Computed values

At the r²SCAN level, Y2Cu3Ga2 (C2/m) shows a calculated band gap E_g of 0.00 eV.